{"formula": "low-density a-InGaZnO₄ model with ρ = 5.24 g·cm⁻³", "case": "Ga atom (bonded to 4 O; 2.42 Å from the defect) at interstitial H (charge +1; as a hydroxyl; nearest metals Ga at 2.4 Å, Ga at 2.5 Å, Zn at 2.9 Å, Zn at 3.1 Å and Ga at 3.2 Å)", "xc": "r²SCAN", "remark": "such values missed their lab check; a learned potential made the glass", "⁷¹Ga quadrupole coupling constant (C_Q) [MHz]": 19.9, "electric field gradient asymmetry parameter": 0.60}